Calculated properties

With r2SCAN+U+rVV10, we obtain for MnRuO3(SO4) (No. 147) a crystallographic density Dx of 4.60 g/cm^3, a formation energy ΔEcp relative to the most competing phases of 100 meV/atom and a DOS at the Fermi level of 0.05 per eV per atom.

With r²SCAN, we obtain for TlGeSe3 (No. 167) a crystallographic density Dx of 5.41 g/cm^3, a formation energy ΔEcp relative to the most competing phases of 250 meV/atom, a cohesive energy of 2.84 eV atom⁻¹ and a DOS at the Fermi level of 0.44 per eV per atom.

Calculations on Ta2O3 (No. 83) with r2SCAN+rVV10 yield a crystallographic density Dx of 11.38 g/cm^3, a formation energy ΔEcp relative to the most competing phases of 91 meV/atom, a cohesive energy of 7.62 eV atom⁻¹ and a DOS at the Fermi level of 0.20 per eV per atom.

With r²SCAN, we obtain for Sc3Ti12MnC16 (No. 229) a crystallographic density Dx of 4.75 g/cm^3, a formation energy ΔEcp relative to the most competing phases of 109 meV/atom, a cohesive energy of 6.81 eV atom⁻¹ and a DOS at the Fermi level of 0.22 per eV per atom.

Calculations on In3AsS6 (No. 1) with r2SCAN+rVV10 yield a crystallographic density Dx of 4.62 g/cm^3, a formation energy ΔEcp relative to the most competing phases of 28 meV/atom and a cohesive energy of 3.54 eV atom⁻¹.

With r²SCAN, we obtain for Ni11Ir (No. 123) a crystallographic density Dx of 10.59 g/cm^3, a formation energy ΔEcp relative to the most competing phases of 36 meV/atom, a cohesive energy of 4.83 eV atom⁻¹ and a DOS at the Fermi level of 1.21 per eV per atom.

With r²SCAN, we obtain for SrHfSnS5 (No. 12) a crystallographic density Dx of 4.31 g/cm^3, a formation energy ΔEcp relative to the most competing phases of 121 meV/atom and a cohesive energy of 4.65 eV atom⁻¹.

Calculations on ScGe3N5 (No. 61) with r²SCAN yield a crystallographic density Dx of 4.88 g/cm^3, a formation energy ΔEcp relative to the most competing phases of 45 meV/atom and a cohesive energy of 4.97 eV atom⁻¹.

With r2SCAN+U, we obtain for Mg2ZrV2O6 (No. 62) a crystallographic density Dx of 4.73 g/cm^3.

Calculations on In2RuO5 (No. 15) with r²SCAN yield a crystallographic density Dx of 6.94 g/cm^3, a formation energy ΔEcp relative to the most competing phases of 93 meV/atom and a cohesive energy of 4.67 eV atom⁻¹.

With r²SCAN, we obtain for Ni2Ge (P63/mmc) (no spin) a crystallographic density Dx of 9.14 g/cm^3, a cohesive energy of 4.62 eV atom⁻¹ and a DOS at the Fermi level of 0.602 per eV per atom.

Calculations on V2CuSn (No. 140) with r²SCAN yield a crystallographic density Dx of 7.42 g/cm^3, a formation energy ΔEcp relative to the most competing phases of 131 meV/atom, a cohesive energy of 4.12 eV atom⁻¹ and a DOS at the Fermi level of 0.78 per eV per atom.

With r2SCAN+rVV10, we obtain for PdScTe3 (No. 163) a crystallographic density Dx of 6.47 g/cm^3, a formation energy ΔEcp relative to the most competing phases of 140 meV/atom, a cohesive energy of 3.99 eV atom⁻¹ and a DOS at the Fermi level of 0.56 per eV per atom.

With r²SCAN, we obtain for Co3RuRh2 (No. 155) a crystallographic density Dx of 10.61 g/cm^3, a cohesive energy of 5.12 eV atom⁻¹ and a DOS at the Fermi level of 0.693 per eV per atom.

With r²SCAN, we obtain for triclinic magnesium pyroborate a crystallographic density Dx of 2.94 g/cm^3, a formation energy ΔEcp relative to the most competing phases of -19 meV/atom and a cohesive energy of 6.17 eV atom⁻¹. In the lab, it shows a density of 2.92 g/cm³ (triclinic).

Calculations on Fe2Sn13 (No. 2) with r²SCAN yield a crystallographic density Dx of 6.86 g/cm^3, a formation energy ΔEcp relative to the most competing phases of 204 meV/atom, a cohesive energy of 3.24 eV atom⁻¹ and a DOS at the Fermi level of 0.44 per eV per atom.

With r2SCAN+rVV10, we obtain for Co3TiS5 (No. 187) a crystallographic density Dx of 4.14 g/cm^3, a formation energy ΔEcp relative to the most competing phases of 194 meV/atom, a cohesive energy of 4.59 eV atom⁻¹ and a DOS at the Fermi level of 0.41 per eV per atom.

Calculations on Cu3As2 (No. 166) with r2SCAN+rVV10 yield a crystallographic density Dx of 7.05 g/cm^3, a formation energy ΔEcp relative to the most competing phases of 98 meV/atom, a cohesive energy of 3.61 eV atom⁻¹ and a DOS at the Fermi level of 0.37 per eV per atom.

Calculations on LaMnAsTe (No. 59) with r2SCAN+rVV10 yield a crystallographic density Dx of 5.99 g/cm^3, a formation energy ΔEcp relative to the most competing phases of 9 meV/atom and a cohesive energy of 4.58 eV atom⁻¹.

Calculations on LaZnO2 (No. 12) with r²SCAN yield a crystallographic density Dx of 5.35 g/cm^3, a formation energy ΔEcp relative to the most competing phases of 196 meV/atom, a cohesive energy of 5.29 eV atom⁻¹ and a DOS at the Fermi level of 0.14 per eV per atom.

With r2SCAN+rVV10, we obtain for CdZnSnBiSbTe (P3m1) a crystallographic density Dx of 6.29 g/cm^3, a formation energy ΔEcp relative to the most competing phases of 59 meV/atom, a cohesive energy of 2.53 eV atom⁻¹ and a DOS at the Fermi level of 0.06 per eV per atom.

Calculations on La2CdS4 (I-42d) with r²SCAN yield a crystallographic density Dx of 5.17 g/cm^3 and a cohesive energy of 4.91 eV atom⁻¹. Experiment gives La2CdS4 (Th3P4 type, I-43d) a density of 5.19 g/cm³ (X-ray density).

With r2SCAN+U+rVV10, we obtain for CoInTeO5 (No. 2) a crystallographic density Dx of 6.55 g/cm^3 and a formation energy ΔEcp relative to the most competing phases of 100 meV/atom.

With r²SCAN, we obtain for Hf3SiC2 (No. 194) a crystallographic density Dx of 11.20 g/cm^3, a formation energy ΔEcp relative to the most competing phases of 58 meV/atom, a cohesive energy of 7.45 eV atom⁻¹ and a DOS at the Fermi level of 0.27 per eV per atom.